Q: What does HSE03 give for a Ge dopant on an In site in BaAuZnIn in R3m, no. 160 (1 out of 8)?
A: The density of states within about 0.4 eV of the Fermi energy is 0.574 states/eV per atom.

Q: What does MGGAC give for a neutral Pt-on-Pd antisite defect (next to 2 Ag, 8 Pd and 2 Pt) in PtPd6Ag in P4/mmm, no. 123 (32 atoms per supercell)?
A: The density of states within about 0.4 eV of the Fermi energy is 1.380 states/eV per atom.

Task: estimate the HSE06 result for a Mn dopant on a Ni site in NiGa5 in I4/mcm, no. 140 (1 out of 4) (remark: doubtful).
Answer: density of states within about 0.4 eV of the Fermi energy 0.276 states/eV per atom

Task: estimate the OFR2 result for a neutral Al-on-Ni antisite defect in LaNi2Al3 in P6/mmm, no. 191 (54 atoms per supercell).
Answer: density of states within about 0.4 eV of the Fermi energy 0.598 states/eV per atom

Q: What does HISS give for a neutral Ge-on-Cu antisite defect (5-fold site) in La2PdCu3Ge4 in P-4m2, no. 115 (30 atoms per supercell)?
A: The density of states within about 0.4 eV of the Fermi energy is 0.290 states/eV per atom.

Q: What does PBEsol give for a neutral Sr vacancy defect in Ba8Sr6Ir in R-3, no. 148 (30 atoms per supercell)?
A: The density of states within about 0.4 eV of the Fermi energy is 1.297 states/eV per atom.

Task: estimate the PBEsol result for a substitutional Cu dopant in gray antimony (Sb) (1 out of 32).
Answer: density of states within about 0.4 eV of the Fermi energy 0.351 states/eV per atom

Q: What does r²SCAN give for a neutral Li-on-Nb antisite in LiBa3Nb2O9 in P-3m1 (30-atom cell)?
A: The density of states within about 0.4 eV of the Fermi energy is 0.884 states/eV per atom.

Task: estimate the PBEsol result for Cl substituting for C in Ti3CN2 in P21/m (1 in 4).
Answer: density of states within about 0.4 eV of the Fermi energy 0.373 states/eV per atom

Task: estimate the HISS result for a neutral Ir vacancy defect (8-fold site) in Ir3RhIn4 in I4/mmm, no. 139 (32 atoms per supercell).
Answer: density of states within about 0.4 eV of the Fermi energy 0.324 states/eV per atom

Q: What does r2SCAN+SOC give for BaSi6 in Cmcm, no. 63?
A: The density of states within about 0.4 eV of the Fermi energy is 0.304 states/eV per atom.

Task: estimate the PBEsol result for a neutral Ir-on-Co antisite defect in ScIrCoB2 in I-4m2, no. 119 (25 atoms per supercell).
Answer: density of states within about 0.4 eV of the Fermi energy 0.490 states/eV per atom

Task: estimate the r²SCAN result for a Zn dopant on a Cu site (6-fold site) in ScCu5 in P6/mmm, no. 191 (1 out of 30).
Answer: density of states within about 0.4 eV of the Fermi energy 0.541 states/eV per atom

Q: What does r2SCAN+SOC give for a neutral As vacancy in GaB2As2Sb in Cm (30-atom cell) (remark: doubtful: a label or description may not fit the structure that was computed)?
A: The density of states within about 0.4 eV of the Fermi energy is 0.142 states/eV per atom.

Task: estimate the r2SCAN-L result for Al substituting for Sn (4-fold site) in BaIr2Sn2 in Cmme (1 in 12).
Answer: density of states within about 0.4 eV of the Fermi energy 0.561 states/eV per atom

Q: What does r²SCAN give for Mn2Fe3Ni3 in P4mm, no. 99?
A: The density of states within about 0.4 eV of the Fermi energy is 0.629 states/eV per atom, the spin polarisation in the vicinity of the Fermi level is -48.65 % and the highest spin magnetic moment among all atomic sites is 3.648 μ_B.

Task: estimate the SG4 result for ZrTiTa2Si8 in C2, no. 5.
Answer: density of states within about 0.4 eV of the Fermi energy 0.422 states/eV per atom

Q: What does PBEsol give for a neutral Sb vacancy defect (site 1 of 2) in Sc4Sb3Te in Cmmm, no. 65 (32 atoms per supercell)?
A: The density of states within about 0.4 eV of the Fermi energy is 0.425 states/eV per atom.

Q: What does AM05+U give for LaRhBN in P4/nmm, no. 129?
A: The density of states within about 0.4 eV of the Fermi energy is 0.214 states/eV per atom.

Task: estimate the rMS-RPBEl result for a neutral native Pd interstitial in Pd3S4 in Fd-3m, no. 227 (56 atoms per supercell).
Answer: density of states within about 0.4 eV of the Fermi energy 0.402 states/eV per atom

Task: estimate the MVS result for a neutral Ru-on-Co antisite (next to 4 Co, 4 Ru and 4 Ta) in Ta2Ru3Co3 in P4mm (32-atom cell).
Answer: density of states within about 0.4 eV of the Fermi energy 1.094 states/eV per atom

Task: estimate the r²SCAN result for a neutral Zn vacancy defect (next to 12 Ni and 4 Zn) in ZrNi8Zn3 in P3m1, no. 156 (36 atoms per supercell).
Answer: density of states within about 0.4 eV of the Fermi energy 1.024 states/eV per atom

Q: What does r²SCAN give for Hf substituting for Zr in CrZrCN in R3m (25% Hf) (remark: not the ground state)?
A: The density of states within about 0.4 eV of the Fermi energy is 0.267 states/eV per atom, the spin polarisation in the vicinity of the Fermi level is 59.07 %, the total spin moment per cell is 10.94 μ_B and the highest spin magnetic moment among all atomic sites is 2.554 μ_B.

Task: estimate the BEEF-vdW result for a Co dopant on a Ni site (next to 8 Ni and 4 V) in V4Ni5 in I4/mmm, no. 139 (1 out of 15).
Answer: density of states within about 0.4 eV of the Fermi energy 1.226 states/eV per atom